Computed values

At the r2SCAN+D4 level, rhombohedral KN3 (#166) shows a mean electron mass of 1.05 m_e.